Computed values

Crystal, System, Method, Remark, Result
5-layer WSe₂ with AbA BcB AbA CaC AcA stacking, "anion positions in capital letters, lowest atomic plane first", r2SCAN+rVV10, -, lattice constant set equal to that of the freestanding monolayer 3.303 Å
a 5-layer stack of WS2 in AbA BcB CbC BcB CaC stacking, "sites lettered from the bottom, anions in capitals", LDA, not checked against measurements, lattice constant set equal to that of the freestanding monolayer 3.131 Å; potential step (top vacuum minus bottom vacuum) -158.1 mV; 2D sheet polarization normal to the plane (positive toward the top) -1.400 pC/m
a 3-layer stack of H-MoTe2 in AbA BcB CbC stacking, "sites lettered from the bottom, anions in capitals", rev-vdW-DF2, not checked against measurements, lattice constant set equal to that of the freestanding monolayer 3.523 Å; interlayer binding energy E_b per interface 23.38 meV Å⁻²; potential step (top vacuum minus bottom vacuum) -58.6 mV; 2D sheet polarization normal to the plane (positive toward the top) -0.519 pC/m
5-layer stack of BN in Ab Bc Cb Bc Cb stacking, "anion positions in capital letters, lowest atomic plane first", r2SCAN+rVV10, -, lattice constant set equal to that of the freestanding monolayer 2.498 Å
"stack of MoSe2, WSe2 and WSe2 (bottom to top) in AbA BcB CbC stacking", "anion positions in capital letters, lowest plane first, strained to remove the lattice mismatch", r2SCAN+rVV10, not checked against measurements, unit-cell parameter 3.303 Å; ε_biax(MoSe₂ layer) 0.02 %; ε_biax(WSe₂ layer) -0.01 %; interlayer binding energy E_b per interface 21.88 meV Å⁻²; potential step (top vacuum minus bottom vacuum) -12.7 mV; 2D sheet polarization normal to the plane (positive toward the top) -0.112 pC/m
bilayer of H-WSTe (S-W-Te from the bottom) on MoSe2 sliding from AbA BcB to AbA CaC stacking, "anion positions in capital letters, lowest plane first, strained to remove the lattice mismatch", optB86b-vdW, not checked against measurements, "unit-cell parameter 3.317 Å; change in the electrostatic potential jump, upper minus lower vacuum 139.7 mV; switchable 2D polarization (half the absolute change in out-of-plane dipole moment per unit area) 0.618 pC/m"
a parallel bilayer of InSe sliding from AbbA BccB to AbbA CaaC stacking, "under a vertical pressure of 0.5 GPa, sites lettered from the bottom, anions in capitals", rev-vdW-DF2, not checked against measurements, "lattice constant set equal to that of the freestanding monolayer 4.035 Å; change in the electrostatic potential jump, upper minus lower vacuum 21.8 mV; switchable 2D polarization (half the absolute change in out-of-plane dipole moment per unit area) 0.097 pC/m; 2D elastic stiffness constant C11 of the monolayer 51.9 N/m; 2D elastic stiffness constant C12 of the monolayer 13.9 N/m"
parallel bilayer of SnSe2 sliding from AbC AbC to AbC BcA stacking, "anion positions in capital letters, lowest atomic plane first", LDA, not checked against measurements, lattice constant set equal to that of the freestanding monolayer 3.771 Å; sliding barrier (out of AbC AbC stacking) 53.97 meV per unit cell; sliding barrier per area (out of AbC AbC stacking) 4.382 meV/Å²; sliding barrier (out of AbC BcA stacking) 3.62 meV per unit cell; peak interlayer shear stress (out of AbC AbC stacking) 734 MPa
a bilayer of WSSe (Se-W-S from the bottom) on MoSSe (S-Mo-Se from the bottom) sliding from AbA BaB to AbA CbC stacking, "sites lettered from the bottom, anions in capitals, strained to a common lattice", r2SCAN+rVV10, not checked against measurements, "unit-cell parameter 3.236 Å; biaxial strain of the MoSSe (S-Mo-Se from the bottom) layer 0.02 %; magnitude of the electrostatic potential step across a lone MoSSe layer on this lattice 0.741 V; biaxial strain of the WSSe (Se-W-S from the bottom) layer -0.02 %; magnitude of the electrostatic potential step across a lone WSSe layer on this lattice 0.716 V; change in the electrostatic potential jump, upper minus lower vacuum -3.4 mV"
a 5-layer stack of GaSe in AbbA CaaC AbbA CaaC AbbA stacking, "sites lettered from the bottom, anions in capitals", optB86b-vdW, not checked against measurements, lattice constant set equal to that of the freestanding monolayer 3.773 Å; interlayer binding energy E_b per interface 18.74 meV Å⁻²; potential step (top vacuum minus bottom vacuum) 0.0 mV; 2D sheet polarization normal to the plane (positive toward the top) 0.000 pC/m
4L-MoS₂ (AbA/CaC/AcA/CaC), "anion positions in capital letters, lowest atomic plane first", rev-vdW-DF2, not checked against measurements, lattice constant set equal to that of the freestanding monolayer 3.163 Å; interlayer binding energy E_b per interface 22.73 meV Å⁻²; potential step (top vacuum minus bottom vacuum) 63.0 mV; 2D sheet polarization normal to the plane (positive toward the top) 0.558 pC/m
a bilayer of α-In2Se3 (fourfold side up) on α-In2Se3 (fourfold side down) sliding from AbBcA BaCcB to AbBcA CbAaC stacking, "under a vertical pressure of 8 GPa, sites lettered from the bottom, anions in capitals", r2SCAN+rVV10, "not checked against measurements; a layer's own planes slip at some shifts, so it may keep its form only by symmetry; the stacking is a saddle in r2SCAN+rVV10 once the layers' own planes may shear", "lattice constant set equal to that of the freestanding monolayer 4.028 Å; change in the electrostatic potential jump, upper minus lower vacuum -127.7 mV; switchable 2D polarization (half the absolute change in out-of-plane dipole moment per unit area) 0.566 pC/m"
bilayer of WSSe (Se-W-S from the bottom) on WSSe (S-W-Se from the bottom) sliding from AbA BaB to AbA CbC stacking, "anion positions in capital letters, lowest atomic plane first", rev-vdW-DF2, not checked against measurements, lattice constant set equal to that of the freestanding monolayer 3.234 Å
α-In₂Se₃-type In₂S₃ monolayer, "with +4% biaxial strain applied, after relaxing an initially polar structure, 4-fold metal sites below 6-fold metal sites", LDA, not checked against measurements, unit-cell parameter 3.978 Å; geometric thickness (between the outermost planes of atomic centers) 6.10 Å; height of the middle anion above the metals' mean 0.420 Å; 2D sheet polarization normal to the plane (positive toward the top) -12.93 pC/m; electric potential of the vacuum above relative to the vacuum below -1.460 V; mean in-plane 2D stress (positive if tensile) 3.97 N/m
3-layer stack of GaS in AbbA BaaB AbbA stacking, "anion positions in capital letters, lowest atomic plane first", optB86b-vdW, not checked against measurements, lattice constant set equal to that of the freestanding monolayer 3.592 Å; interlayer binding energy E_b per interface 19.11 meV Å⁻²; potential step (top vacuum minus bottom vacuum) 0.0 mV; 2D sheet polarization normal to the plane (positive toward the top) 0.000 pC/m
antiparallel BL SnS₂ in the AbC AcB → AbC BaC sliding transition, "vertical pressure P_z = 8 GPa, site labels in bottom-up order, uppercase anions", r2SCAN+rVV10, not checked against measurements, "lattice constant set equal to that of the freestanding monolayer 3.655 Å; change in the electrostatic potential jump, upper minus lower vacuum -156.9 mV; switchable 2D polarization (half the absolute change in out-of-plane dipole moment per unit area) 0.695 pC/m; E_barrier for interlayer sliding 84.48 meV per unit cell; sliding energy barrier per unit area 7.301 meV Å⁻²; maximum interlayer shear stress 1718 MPa"
an antiparallel bilayer of HfS2 sliding from AbC AcB to AbC BaC stacking, "under a vertical pressure of 4 GPa, sites lettered from the bottom, anions in capitals", rev-vdW-DF2, not checked against measurements, "lattice constant set equal to that of the freestanding monolayer 3.617 Å; change in the electrostatic potential jump, upper minus lower vacuum -84.0 mV; switchable 2D polarization (half the absolute change in out-of-plane dipole moment per unit area) 0.372 pC/m; 2D elastic stiffness constant C11 of the monolayer 83.9 N/m; 2D elastic stiffness constant C12 of the monolayer 14.4 N/m"
a bilayer of MoSSe (Se-Mo-S from the bottom) on MoSSe (S-Mo-Se from the bottom) sliding from AbA BaB to AbA CbC stacking, "sites lettered from the bottom, anions in capitals", r2SCAN+rVV10, not checked against measurements, lattice constant set equal to that of the freestanding monolayer 3.236 Å; magnitude of the electrostatic potential step across a lone MoSSe layer on this lattice 0.741 V; interlayer E_bind for AbA BaB stacking 21.86 meV Å⁻²; sliding barrier E_b from the AbA BaB state 26.24 meV per unit cell; area-normalized sliding barrier from the AbA BaB state 2.895 meV Å⁻²; sliding energy barrier from AbA CbC stacking 2.53 meV per unit cell